DFT (PBEsol) run on rhombohedral BiTh (space group R-3m), uniaxially strained by -1% along [0001] (remark: doubtful) finished: strain-induced change in total energy = 0.544 meV per atom
DFT (PBEsol) run on tetragonal BrF2I3Na2 (space group I4mm) (remark: doubtful) finished: ε(0) = 8.3
DFT (PBEsol) run on Cs3RhF6 (space group C2/m), +2% uniaxial strain along [010] finished: strain-induced change in total energy = 0.344 meV per atom, tension-positive uniaxial stress = 0.396 GPa
DFT (PBEsol) run on In3IrO (space group R-3c) finished: E_f = -0.30 eV per atom
DFT-LDA run on trigonal NbSe5Te3W3 (space group P3m1), under uniaxial strain of +3% in the [0001] direction, other dimensions fixed finished: mean density of states in a window of roughly ±0.4 eV centred on E_F = 0.277 states/eV per atom
SCAN+rVV10 run on tetragonal carbon dioxide (CO2) (space group P42/mnm) finished: electron band mass = 0.71 m0
sX-LDA run on orthorhombic scandium disilicide (ScSi2) (space group Cmcm) finished: mean density of states in a window of roughly ±0.2 eV centred on E_F = 0.342 states/eV per atom
HSE06+D3(BJ) run on trigonal Hf3S5Se3Ti (space group P3m1) finished: calculated min. direct gap = 0.774 eV
HISS run on CaLaPd2Pb2 (space group P-3m1) finished: V/N = 24.3 Å^3/atom
DFT-LDA run on trigonal S4Te2Ti3 (space group P-3m1) (remark: doubtful: it includes the strain energy of another functional's geometry) finished: E_f = -1.21 eV per atom
DFT (PBEsol) run on Co6SiSb (space group P4/mmm), -2.25% uniaxial strain along [001] finished: mean lateral strain ε_lat = 0.918 %
HSE06 hybrid DFT run on tetragonal BiSnTl (space group I4mm) finished: mean density of states in a window of roughly ±0.2 eV centred on E_F = 0.503 states/eV per atom, mean Fermi velocity ⟨v_F⟩ = 10.57 10⁵ m/s
r2SCAN+rVV10 run on tetragonal Pb4PtSe2Te3 (space group I4mm) finished: mean density of states in a window of roughly ±0.2 eV centred on E_F = 0.225 states/eV per atom
PET-MAD-S 1.6 (machine-learned potential) run on orthorhombic Mg5Zn3 (space group Cmmm) finished: B_0 = 49 GPa
HSEsol run on monoclinic Ag5Sc (space group C2/m), (010) in-plane biaxial strain of +1% finished: mean density of states in a window of roughly ±0.2 eV centred on E_F = 0.379 states/eV per atom, strain-induced change in total energy = 0.542 meV per atom, mean in-plane stress σ_∥ (positive = tensile) = 0.530 GPa
r2SCAN+SOC run on monoclinic Ag4Pb (space group C2/m) (remark: doubtful: the cells may differ in a second way, such as a distortion that only some of them made, so their differences needn't come from the stated change) finished: mean density of states in a window of roughly ±0.2 eV centred on E_F = 0.249 states/eV per atom